Task: estimate the DFT (LDA) result for the Li_Cu defect in NiCuAl3 (space group P-3m1, no. 164) (1 of 6 replaced) (remark: doubtful: it includes the strain energy of another functional's geometry).
Answer: energy of substitution 0.6 eV

Task: estimate the DFT (LDA) result for Co substituting for Ni in PtNiSi2 (space group Pmn21) (1 in 8).
Answer: energy of substitution -0.3 eV

Task: estimate the SCAN result for the Sb_Mg defect in MgZn2O3 (space group P2_1, no. 4) (1 of 4 replaced) (remark: doubtful: it includes the strain energy of another functional's geometry).
Answer: energy of substitution 6.2 eV

Q: What does DFT (LDA) give for the Pt_Co defect in TiMoCo (space group Ima2, no. 46) (1 of 8 replaced) (remark: doubtful: it includes the strain energy of another functional's geometry)?
A: The energy of substitution is -0.3 eV.

Task: estimate the DFT (r2SCAN) result for the Sn_As defect in KNa2AsO4 (space group I-42m, no. 121) (1 of 4 replaced).
Answer: energy of substitution 3.7 eV

Q: What does DFT-PBEsol give for P substituting for C (next to 3 Hf and 3 Zr) in Hf2ZrC3 (space group P-3m1) (1 in 12)?
A: The energy of substitution is 0.3 eV.

Task: estimate the DFT (r2SCAN) result for Se substituting for I (5-fold site) in Cs2Nb2I3Br3 (space group Amm2) (1 in 9) (remark: doubtful: it includes the strain energy of another functional's geometry).
Answer: energy of substitution 0.3 eV

Task: estimate the MACE-MPA-0 (machine-learned potential) result for the Al_Si defect (site 2 of 4) in Ir2PtNiSi4 (space group Pm, no. 6) (1 of 16 replaced).
Answer: energy of substitution -0.2 eV

Q: What does PBE+D3(BJ) give for Hg substituting for In in corundum-type In2O3 (space group R-3c) (1 in 12) (remark: doubtful: it includes the strain energy of another functional's geometry)?
A: The energy of substitution is 4.0 eV.

Task: estimate the DFT-PBEsol result for the Cd_Sn defect (site 1 of 2) in ZrAg5Sn2 (space group Pmm2, no. 25) (1 of 8 replaced).
Answer: energy of substitution 0.3 eV

Task: estimate the r2SCAN+D3(BJ)-ATM result for In substituting for Zn in Mg5Zn2O7 (space group C2/m) (1 in 6) (remark: doubtful: it includes the strain energy of another functional's geometry).
Answer: energy of substitution 2.7 eV

Task: estimate the PET-MAD-S 1.6 (machine-learned potential) result for S substituting for N in In2NSb (space group P-4m2) (1 in 8).
Answer: energy of substitution -2.1 eV

Q: What does PET-MAD-S 1.6 (machine-learned potential) give for the Sb_Ge defect (site 2 of 2) in Si4CGe3 (space group Amm2, no. 38) (1 of 12 replaced)?
A: The energy of substitution is 1.0 eV.

Task: estimate the DFT (LDA) result for Ta substituting for Mo in W2MoS6 (space group P1) (1 in 4) (remark: doubtful: it includes the strain energy of another functional's geometry).
Answer: energy of substitution -0.5 eV

Task: estimate the rev-vdW-DF2 result for the Ge_Sb defect in In4SbP3 (space group P-43m, no. 215) (1 of 4 replaced) (remark: doubtful).
Answer: energy of substitution 0.6 eV

Task: estimate the DFT-PBE result for the Cl_Se defect in W2S3Se (space group P3m1, no. 156) (1 of 4 replaced) (remark: doubtful: it includes the strain energy of another functional's geometry).
Answer: energy of substitution 1.0 eV

Task: estimate the DFT-PBEsol result for the Se_As defect in InGa2P2As (space group Imm2, no. 44) (1 of 5 replaced).
Answer: energy of substitution 0.3 eV

Q: What does MACE-MPA-0 (machine-learned potential) give for the C_N defect (next to 1 Al and 3 Sc) in ScAlN2 (space group P3m1, no. 156) (1 of 18 replaced)?
A: The energy of substitution is 4.0 eV.

Q: What does r2SCAN+rVV10 give for Te substituting for Sb in In4P2AsSb (space group P1) (1 in 4) (remark: doubtful: it includes the strain energy of another functional's geometry)?
A: The energy of substitution is 0.1 eV.

Task: estimate the DFT-PBEsol result for the As_Se defect in zinc-blende beryllium selenide (1 of 27 replaced).
Answer: energy of substitution 2.5 eV

Task: estimate the SevenNet-l3i5 (machine-learned potential) result for O substituting for N (site 3 of 4) in GeSi2N4 (space group P21/m) (1 in 16).
Answer: energy of substitution -1.2 eV

Task: estimate the DFT-PBE result for In substituting for Sn in cubic BaSnO3 (space group Pm-3m) (1 in 8) (remark: doubtful).
Answer: energy of substitution 1.8 eV

Task: estimate the MACE-MPA-0 (machine-learned potential) result for the Al_Pb defect in PbSi5 (space group P3m1, no. 156) (1 of 4 replaced).
Answer: energy of substitution -1.0 eV

Task: estimate the DFT (r2SCAN) result for the Sn_Sb defect in Na3SbSeS3 (space group R3m, no. 160) (1 of 4 replaced).
Answer: energy of substitution 0.5 eV

Task: estimate the SevenNet-l3i5 (machine-learned potential) result for the Bi_Ge defect in GeSi7 (space group R3, no. 146) (1 of 4 replaced).
Answer: energy of substitution 0.9 eV

Task: estimate the TPSS result for the Pb_Hf defect in TiHfCN (space group R3m, no. 160) (1 of 7 replaced) (remark: doubtful: it includes the strain energy of another functional's geometry).
Answer: energy of substitution 8.1 eV

Q: What does r2SCAN+rVV10 give for the Br_Se defect in gray selenium (Se) (1 of 27 replaced) (remark: doubtful: it includes the strain energy of another functional's geometry)?
A: The energy of substitution is 0.5 eV.

Task: estimate the DFT-PBEsol result for Ir substituting for Ru in RuPt (space group P4/mmm) (under -1.6% of biaxial strain in the (001) plane, 1 in 16).
Answer: energy of substitution 0.1 eV

Task: estimate the DFT-PBEsol result for Te substituting for Sb in In3AsSb2 (space group Cm) (under +2.25% of biaxial strain in the (001) plane, 1 in 10) (remark: doubtful).
Answer: energy of substitution -0.3 eV

Q: What does DFT (LDA) give for the Ge_Al defect (site 3 of 3) in Tl3Al3Se5Te (space group Cm, no. 8) (1 of 9 replaced) (remark: doubtful: it includes the strain energy of another functional's geometry)?
A: The energy of substitution is 1.6 eV.

Task: estimate the rSCAN result for the In_Si defect (site 2 of 4) in Si6CGe5 (space group Pmm2, no. 25) (1 of 12 replaced) (remark: doubtful: it includes the strain energy of another functional's geometry).
Answer: energy of substitution -0.4 eV

Q: What does DFT-PBE give for the F_O defect (site 1 of 4) in MgZn3O4 (space group P3m1, no. 156) (1 of 16 replaced)?
A: The energy of substitution is 0.1 eV.